formula & space group & case & functional & remark & result \\
\hline
HfTi2VO8 & Pmmm & +5.4% shear strain between [010] and [001] & PBE & doubtful & N(E) within ~0.4 eV of E_F 0.246 states/eV per atom; spin polarisation in the vicinity of the Fermi level 94.71 % \\
SnSi3C4 & P-43m & - & PBEsol & - & bulk modulus K 196 GPa \\
NbReS2Te2 & Pmn2_1 & -1.2% (001) biaxial strain & r2SCAN+D3(BJ) & - & longest Nb–neighbour distance in the first coordination sphere 2.869 Å; out-of-plane strain normal to (001) 1.011 % \\
TiSi & Cmmm & +1.6% uniaxial strain along [001], other dimensions held & PBE & - & N(E) within ~0.2 eV of E_F 0.597 states/eV per atom; strain energy 2.942 meV/atom; uniaxial stress σ (positive in tension) 3.775 GPa \\